Computed values

With r2SCAN ΔSCF, we obtain for a complex of Hf substituting for La and Zr substituting for La in hexagonal La2O3 (space group P-3m1, trigonal) (charge 0, on the O site with 4 La at 2.37 to 2.45 Å, atom: O with 1 Hf at 2.08 Å, 1 Zr at 2.18 Å and 2 La at 2.48 to 2.49 Å, 2.1 Å from the defect) (remark: such values missed their lab check) a core-level O 1s binding-energy shift (relative to the same site in the perfect crystal) of 0.30 eV, a core-level O 1s binding-energy shift (relative to the mean over O's sites in the perfect crystal) of 0.43 eV, an initial-state part of the O 1s shift (relative to the same site in the perfect crystal) of 0.28 eV and a final-state (screening) part of the O 1s shift (relative to the same site in the perfect crystal) of 0.02 eV.
Calculations on an O atom (neighbours Ga at 1.78 Å (which has 4 O), Zn at 1.98 Å (4 O), In at 2.08 Å (6 O); 3.25 Å from the defect) at an O vacancy with one H 3.4 Å away (charge -1; as H on metal; the missing O was bonded to 2 Ga and 2 Zn; the metals nearest to the vacant site are Zn at 1.3 Å, Zn at 1.6 Å, Ga at 2.3 Å, In at 2.8 Å and Ga at 3.2 Å) in amorphous InGaZnO4 (cooled at 3 K/ps) with LAK ΔSCF on r2SCAN geometries (remark: not checked against measurements; a learned potential made the glass; it may ionize in a larger cell; metals trap two of the electrons, and in HSE06 such forms are almost never as stable as charge +1; without the cell's charged background, about 0.2 eV higher per unit of positive charge) yield a core-level O 1s binding-energy shift (relative to its element's mean in the defect-free film) of -0.53 eV.
With LAK ΔSCF on r2SCAN geometries, we obtain for an O atom (bonded to 3 Al at 1.76 to 2.01 Å; 3.5 Å from the defect's centre; 3.5 Å into the amorphous Al2O3 from the electrode's outer plane) at La on Al's site (2.4 Å into the amorphous Al2O3 from the electrode's outer plane) in a stack of Mo(110)/a-Al2O3/Mo(110) stack with 6.2 extra O atoms per nm² (remark: atoms' shifts narrowly missed their lab check; one small model of the interface; the stack has a lower, rebuilt form) a core-level O 1s binding-energy shift (relative to the same atom without the defect) of -0.35 eV.
With r2SCAN ΔSCF on HSE06 geometries, we obtain for an O atom (bonded to 3 Hf at 2.03 to 2.11 Å; 2.5 Å from the defect's centre; 3.4 Å into the amorphous HfO2 from the interface) at interstitial O (charge -2; 2.8 Å into the amorphous HfO2 from the interface) in a stack of HfO2 on SiO2 (both amorphous) (remark: atoms' shifts narrowly missed their lab check; one small model of the interface; includes a wider rearrangement of the stack; atoms move off their sites) a core-level O 1s binding-energy shift (relative to the mean line inside the amorphous HfO2 without the defect) of -0.62 eV.
Calculations on an O atom (neighbours Ga at 1.84 Å (which has 4 O), Zn at 2.04 Å (5 O), Ga at 2.18 Å (5 O), In at 2.27 Å (6 O)) in amorphous In-Ga-Zn-O (In:Ga:Zn = 1:4:1) (defect-free, quenched sample 5) with r2SCAN ΔSCF (remark: not checked against measurements; a learned potential made the glass) yield a core-level O 1s binding-energy shift (relative to its element's mean in the defect-free film) of -0.54 eV.
With PBEsol ΔSCF on HSE06 geometries, we obtain for an added O atom (bonded to 2 Ga at 1.91 to 1.92 Å, 1 In at 2.10 Å and 1 Zn at 2.11 Å; 4.4 Å into the amorphous InGaZnO4 from the interface) at interstitial O (charge -2; 4.4 Å into the amorphous InGaZnO4 from the interface) in a stack of SiO2 on InGaZnO4 (both amorphous) (remark: atoms' shifts narrowly missed their lab check; one small model of the interface; atoms move off their sites; not converged with the cell's size) a core-level O 1s binding-energy shift (relative to the mean line inside the amorphous InGaZnO4 without the defect) of -0.55 eV and an initial-state part of the O 1s shift (relative to the mean line inside the amorphous InGaZnO4 without the defect) of -0.76 eV.
Calculations on an O atom (neighbours Ga at 1.92 Å (which has 3 O), In at 2.19 Å (6 O), In at 2.21 Å (5 O), In at 2.42 Å (6 O); 2.7 Å from the defect) at an O vacancy (charge 0; the missing O was bonded to 2 In and 2 Ga; nearest metals Ga at 1.6 Å, Ga at 1.7 Å, In at 2.6 Å, In at 2.8 Å and Ga at 3.4 Å) in amorphous In-Ga oxide (In:Ga = 2:1) with HSE06 ΔSCF on r2SCAN geometries (remark: not checked against measurements; a learned potential made the glass; includes a lasting rearrangement of the glass) yield a core-level O 1s binding-energy shift (relative to its element's mean in the defect-free film) of 0.58 eV.
Calculations on an O atom (bonded to H and C) of gaseous trifluoroacetic acid (CF3COOH) (isolated molecule) with all-electron r2SCAN ΔSCF on r2SCAN+rVV10 geometries yield a core-level O 1s binding-energy shift (relative to O bonded to 2 H in gaseous H2O) of 1.46 eV.
With RPBE ΔSCF on r2SCAN+rVV10 geometries, we obtain for an O atom (bonded to H and C, and to Ru of the surface) of intact adsorbed tBuOH on pristine Ru(0001) (coverage 0.99 per nm²) (remark: not checked against measurements) a core-level O 1s binding-energy shift (relative to O bonded to H and C in gaseous tBuOH, after adding the adsorbate-free surface's work function) of -0.65 eV.
Calculations on an O atom (bonded to C) of intact adsorbed CoCp(CO)2 on fluorinated (-111) face of monoclinic-phase HfO2 carrying 18.3 fluorine atoms per square nanometer (coverage 0.76 per nm²) with r2SCAN ΔSCF on r2SCAN+rVV10 geometries (remark: not checked against measurements; the surface is metastable, as it has a lower form; a bond of the surface opens) yield a core-level O 1s binding-energy shift (relative to O bonded to C in gaseous CoCp(CO)2) of 0.38 eV, an initial-state part of the O 1s shift (relative to O bonded to C in gaseous CoCp(CO)2) of 1.16 eV and a final-state (screening) part of the O 1s shift (relative to O bonded to C in gaseous CoCp(CO)2) of -0.78 eV.
With HSE06 ΔSCF on r2SCAN geometries, we obtain for a complex of Mg substituting for Ti and a H interstitial defect in rutile TiO2 (space group P42/mnm, tetragonal) (charge -1, atom: O with 2 Ti at 1.85 to 1.89 Å and 1 Mg at 2.05 Å, 2.1 Å from the defect) (remark: such values missed their lab check) a core-level O 1s binding-energy shift (relative to the perfect crystal) of -0.25 eV.
Calculations on an O atom (bonded to 1 B at 1.35 Å and 1 Si at 1.60 Å with an angle of 151°; bonded to the added B; 4.2 Å into the amorphous SiO2 from the interface) at a Si dangling bond (backed by three O) with B in place of the Si (charge 0; 4.1 Å into the amorphous SiO2 from the interface) in a stack of SiO2 on strained Si0.75Ge0.25(110) lattice-matched in plane to Si with PBEsol ΔSCF on HSE06 geometries (remark: atoms' shifts narrowly missed their lab check; one small model of the interface) yield a core-level O 1s binding-energy shift (relative to the same atom without the defect) of 0.24 eV, an initial-state part of the O 1s shift (relative to the same atom without the defect) of 0.15 eV and a final-state (screening) part of the O 1s shift (relative to the same atom without the defect) of 0.09 eV.
Calculations on an O atom (bonded to 1 Mo at 1.93 Å and 1 Hf at 1.98 Å with an angle of 111°; 2.4 Å from the defect's centre; 2.0 Å into the monoclinic HfO2(010) from the electrode's outer plane) at interstitial H (4.1 Å into the monoclinic HfO2(010) from the electrode's outer plane) in a stack of Mo(110)/m-HfO2(010)/Mo(110) (+5.6 O/nm²) with LAK ΔSCF on r2SCAN geometries (remark: atoms' shifts narrowly missed their lab check; one small model of the interface; includes a wider rearrangement of the stack; atoms move off their sites; the shift's zero is unsure by a few tenths of an eV) yield a core-level O 1s binding-energy shift (relative to the mean line 3 to 5.5 Å from the metal in the monoclinic HfO2(010) without the defect) of -1.59 eV.
Calculations on a complex of Ga substituting for Al and an O monovacancy in α-Al2O3 (charge -2, atom: O with 3 Al at 1.82 to 1.90 Å and 1 Ga at 2.15 Å, 1.9 Å from the defect) with PBEsol ΔSCF on r2SCAN geometries (remark: such values missed their lab check) yield a core-level O 1s binding-energy shift (relative to the perfect crystal) of -1.39 eV.
With LAK ΔSCF on r2SCAN geometries, we obtain for an O atom (neighbours Ga at 1.86 Å (which has 4 O), Ga at 2.04 Å (5 O), Zn at 2.14 Å (5 O), In at 2.41 Å (6 O); 2.33 Å from the defect) at an O vacancy (charge +2; the missing O was bonded to 2 Ga and 1 Zn; nearest metals Ga at 2.0 Å, Zn at 2.2 Å, Ga at 2.2 Å, Ga at 2.9 Å and Ga at 2.9 Å) in amorphous In-Ga-Zn-O (In:Ga:Zn = 1:3:2) (remark: not checked against measurements; a learned potential made the glass; without the cell's charged background, about 0.2 eV higher per unit of positive charge) a core-level O 1s binding-energy shift (relative to its element's mean in the defect-free film) of 0.52 eV.
With HSE06 ΔSCF on r2SCAN+rVV10 geometries, we obtain for an O atom (in ClOV; bonded to V; accepting an H bond from O) of the adsorbed product of the step O-H* + O-VOCl2* → (O)2VOCl* + HCl (earlier: VOCl3 binds at O-H and loses Cl as HCl) on amorphous SiO2 with a surface OH density of 4.1 nm⁻² (coverage 0.69 per nm²) (remark: not checked against measurements; one small patch, and a learned potential made the glass; the surface is metastable, as it has a lower form; the product may have lower forms) a core-level O 1s binding-energy shift (relative to O bonded to V in gaseous VOCl3) of -0.87 eV.
Calculations on an O atom (bonded to C; O-C 1.14 Å; one of 3 alike) of intact adsorbed Mo(CO)6 on bare Pt(111) (coverage 0.94 per nm²) with PBEsol ΔSCF on r2SCAN+rVV10 geometries (remark: not checked against measurements; at best metastable, as a reacted form is lower; a charge-transfer final state, so the main line may lie higher) yield a core-level O 1s binding-energy shift (relative to O bonded to C in gaseous hexacarbonylmolybdenum, after adding the adsorbate-free surface's work function) of -1.60 eV.
Calculations on an O atom (bonded to 3 Zn at 1.97 to 2.10 Å and 1 In at 2.10 Å; 2.9 Å from the defect's centre; 2.9 Å into the amorphous InGaZn4O7 from the interface) at an O vacancy with added N (charge -1; 2.1 Å into the amorphous InGaZn4O7 from the interface) in a stack of amorphous Al2O3 on amorphous InGaZn4O7 with HSE06 ΔSCF (remark: atoms' shifts narrowly missed their lab check; one small model of the interface) yield a core-level O 1s binding-energy shift (relative to the mean line inside the amorphous InGaZn4O7 without the defect) of -1.15 eV.
Calculations on a complex of Ga substituting for In and Si substituting for In in bixbyite In2O3 (charge +1, on the In site with 6 O at 2.13 to 2.23 Å, atom: O with 1 Si at 1.69 Å and 3 In at 2.37 to 2.50 Å, 1.7 Å from the defect) with HSE06 ΔSCF on r2SCAN geometries (remark: such values missed their lab check) yield a core-level O 1s binding-energy shift (relative to the perfect crystal) of 0.80 eV.
Calculations on an O atom (bonded to C, and to Si of the surface) of intact adsorbed Co2(CO)8 on clean CoSi2(111) with the surface stacking sequence Si/Co/Si (coverage 0.91 per nm²) with PBEsol ΔSCF on r2SCAN+rVV10 geometries (remark: not checked against measurements; at best metastable, as a reacted form is lower) yield a core-level O 1s binding-energy shift (relative to O bonded to C in gaseous Co2(CO)8, a mean over 6 such atoms, after adding the adsorbate-free surface's work function) of -3.04 eV.
With r2SCAN ΔSCF, we obtain for a complex of Ca substituting for La and F substituting for O in rhombohedral LaAlO3 (space group R-3c, rhombohedral) (charge 0, atom: O with 2 Al at 1.88 to 1.89 Å, 1 Ca at 2.52 Å and 3 La at 2.56 to 2.78 Å, 2.5 Å from the defect) (remark: such values missed their lab check) a core-level O 1s binding-energy shift (relative to the perfect crystal) of -0.07 eV, an initial-state part of the O 1s shift (relative to the perfect crystal) of -0.14 eV and a final-state (screening) part of the O 1s shift (relative to the perfect crystal) of 0.07 eV.
With r2SCAN ΔSCF on HSE06 geometries, we obtain for an O atom (bonded to 1 H at 0.96 Å, 1 Zn at 2.15 Å and 2 In at 2.24 to 2.35 Å; bonded to the added H; 4.9 Å into the amorphous InGaZnO4 from the interface) at a Ga vacancy with added 2 H (charge -1; 4.0 Å into the amorphous InGaZnO4 from the interface) in a stack of HfO2 on InGaZnO4 (both amorphous) (remark: atoms' shifts narrowly missed their lab check; one small model of the interface; includes a wider rearrangement of the stack; the passivant doesn't stay bonded at the defect) a core-level O 1s binding-energy shift (relative to the same atom without the defect) of 2.27 eV.
With LAK ΔSCF on r2SCAN geometries, we obtain for an O atom (neighbours Ga at 1.86 Å (which has 4 O), Zn at 1.98 Å (4 O), Zn at 2.06 Å (4 O), In at 2.25 Å (6 O)) in amorphous In-Ga-Zn oxide (In:Ga:Zn = 2:1:3) (defect-free, quenched sample 6) (remark: not checked against measurements; a learned potential made the glass) a core-level O 1s binding-energy shift (relative to its element's mean in the defect-free film) of 0.57 eV.
Calculations on a complex of F substituting for O and an O monovacancy in cubic Sc2O3 (charge -3, atom: O with 4 Sc at 2.04 to 2.41 Å, 5.5 Å from the defect) with r2SCAN ΔSCF (remark: such values missed their lab check) yield a core-level O 1s binding-energy shift (relative to the perfect crystal) of -0.93 eV, an initial-state part of the O 1s shift (relative to the perfect crystal) of -0.79 eV and a final-state (screening) part of the O 1s shift (relative to the perfect crystal) of -0.14 eV.